DFT results

optB88-vdW//rev-vdW-DF2 run on reaction Ru(OH)* + H* → Ru* + H2O* on Ru/Si-terminated CsCl-type RuSi(110) (remark: the same calculation in rev-vdW-DF2 missed its lab check; the saddle is only one stage's, and another may be higher; DFT didn't follow the whole path) finished: activation energy Ea (reference: reactants adsorbed separately) = 1.02 eV
r2SCAN molecular dynamics run on hydrogen-terminated Si0.5Ge0.5 (100)-(2×1) with singly capped dimer atoms, modified by adding 1.6 × 10¹⁴ cm⁻² of HCl, recoil ejection of Cl from the surface, one trajectory with 4.934 eV imparted along the outward normal to the topmost atom, Cl, held to the surface by 1 Cl-Si bond, 1.22 nm² surface cell at 0 K finished: site-projected magnetic moment of the Cl (atomic spheres) at 10.24 fs = 0.00 μ_B, site-projected magnetic moment of the Cl (atomic spheres) at 22.65 fs = 0.00 μ_B, site-projected magnetic moment of the Cl (atomic spheres) at 38.05 fs = 0.00 μ_B, site-projected magnetic moment of the Cl (atomic spheres) at 55.65 fs = 0.33 μ_B, site-projected magnetic moment of the Cl (atomic spheres) at 77.65 fs = 0.43 μ_B
HSE06 hybrid DFT run on β-Si3N4 (space group P63/m), interstitial Si, charge -1, spin 1/2, about Cs symmetry, nucleus: N with 3 Si at 1.70 to 1.83 Å, 2.85 Å from the atom with the most spin, mean of 2 alike finished: local p-channel spin population (PAW-sphere projection) = 0.025 electrons
B2GP-PLYP-D3(BJ)//ωB97X-D3(BJ) run on gas-phase dissociative electron attachment e⁻ + As(tBu) → As + tBu⁻ (remark: not checked against measurements) finished: thermodynamic threshold (T = 0 K) = 2.19 eV
PBEsol + Landauer transport run on Σ11 (7 7 10)/(1 1 14)[1-10] asymmetric tilt grain boundary in bcc Mo (remark: the same calculation in r2SCAN missed its lab check) finished: RA product = 0.959 fΩ m², mean electron reflectance with the (7 7 10) grain as the incident side = 54.2 %, mean electron reflectance with the (1 1 14) grain as the incident side = 55.2 %, Landauer conductance per unit cross-sectional area = 0.5704 ×10¹⁵ S/m²
CCSD(T)//ωB97X-D3(BJ) run on gaseous Si(SiCl3)Cl2, name: dichloro(trichlorosilyl)silicon finished: adiabatic IP = 7.54 eV
rev-vdW-DF2 run on SiH3(a) → SiH2(a) + H(a) on CoSi2(110)-Co/Si finished: silicon-hydrogen distance in the activated complex (bond being broken) = 2.33 angstrom, TS imaginary mode frequency with a frozen slab (absolute value) = 436 cm⁻¹, net adsorbate charge at the transition state from Bader analysis = 0.02 e, zero-point vibrational energy correction to the forward reaction barrier = -0.07 eV
r2SCAN+rVV10 run on a free-standing (001) film of 6 cation layers cut from monoclinic (P21/c) Hf0.5Zr0.5O2, Hf and Zr in alternate planes, with 4 H2O taken up on each face per 27 Å² cell (remark: not checked against measurements; some molecules are loosely bound and turn easily; sensitive to the arrangement of H) finished: relaxation of the metal-layer spacing d_1,2 compared with the bulk crystal (first layer on the side with the higher vacuum energy level) = 0.8 %, relaxation of the metal-layer spacing d_2,3 compared with the bulk crystal (first layer on the side with the higher vacuum energy level) = -0.1 %, relaxation of the metal-layer spacing d_3,4 compared with the bulk crystal (first layer on the side with the higher vacuum energy level) = -0.2 %, relaxation of the metal-layer spacing d_4,5 compared with the bulk crystal (first layer on the side with the higher vacuum energy level) = -0.9 %, relaxation of the metal-layer spacing d_5,6 compared with the bulk crystal (first layer on the side with the higher vacuum energy level) = -1.5 %
r2SCAN+rVV10 run on molybdenite (MoS2) (space group No. 194), Ti_i finished: shortest Ti–S separation, defect charge +3 = 2.43 angstrom, shortest Ti–S separation, defect charge +2 = 2.46 angstrom, shortest Ti–S separation, defect charge +1 = 2.46 angstrom
PW6B95-D3(BJ)//ωB97X-D3(BJ) run on the gas-phase abstraction Si(CH3)4 + OH → Si(CH2)(CH3)3 + H2O (remark: the same calculation in ωB97M-V missed its lab check on activation energies) finished: enthalpic barrier at 298 K from infinitely separated reactants along the doublet reaction path = -9.8 kJ mol⁻¹
rev-vdW-DF2 run on atomic P overlayer on Si-terminated PtSi(011), with axes b < a < c, 1.58 nm² surface supercell finished: electron work function at a surface coverage of 7.6 nm⁻² = 5.05 eV, average Bader charge per adsorbate at a coverage of 7.6 nm⁻² = -0.21 e, electron work function at a surface coverage of 10.1 nm⁻² = 5.12 eV, average Bader charge per adsorbate at a coverage of 10.1 nm⁻² = -0.19 e
r2SCAN meta-GGA run on a-In–Ga–Zn–O with cation ratio In:Ga:Zn = 1:2:1, O atom (bonded to 2 In and 1 Zn; 3.04 Å from the defect) at an O vacancy (charge 0; the missing O was bonded to 1 Ga and 3 Zn; nearest metals Zn at 1.5 Å, Zn at 1.6 Å, Zn at 1.6 Å, Ga at 2.7 Å and In at 3.5 Å) (remark: such values missed their lab check; a learned potential made the glass) finished: ¹⁷O NMR quadrupolar coupling parameter C_Q = 6.03 MHz, electric field gradient asymmetry parameter = 0.33
transition-state theory on RPBE with r2SCAN+rVV10's prefactor run on a single Ir adatom at a B step (with a triangular microfacet) of Cu(111) (remark: the same calculation in r2SCAN+rVV10 missed its lab check on barriers; the adatom is metastable, as it's lower once it enters or rearranges the surface) finished: rate constant k(25 °C) per path for terrace hops = 3e+10 s⁻¹, rate constant k(100 °C) per path for terrace hops = 7e+10 s⁻¹
DFT-LDA run on Be-substituted wurtzite Zn0.67Mg0.33O (8.33% cation-site substitution), zero stress, one Zn28Mg16Be4O48 SQS supercell, coherent switching path through the planar layered-hexagonal structure (remark: the same calculation in r2SCAN+rVV10 missed its lab check; real films switch at far lower fields) finished: Ec,int from the path's maximum slope, forward direction = 14.6 MV/cm, backward intrinsic coercive field (maximum-slope estimate from the switching path) = 15.0 MV/cm
DD-PBE0 run on interstitial hydrogen in amorphous gallium zinc oxide (Ga:Zn = 2:1), 168-atom model no. 1, EF = E_CBM, chemical potential from ½H2 (remark: a learned potential made the glass; the activation energy is too high, to judge by measurements) finished: E_form,min + E_mig (long-range), charge +1 = 1.74 eV
rev-vdW-DF2//r2SCAN+rVV10 run on hydroxylated monoclinic ZrO2(-111), with 4.5 bridging OH per nm², reaction O-H* + SiMe2(NMe2)2 → O-SiMe2(NMe2)* + HNMe2 (SiMe2(NMe2)2 = bis(dimethylamino)dimethylsilane), 1.33 nm² cell (remark: r2SCAN+rVV10 missed its lab check on barriers) finished: ΔETS (vs. separated reactants) = -0.43 eV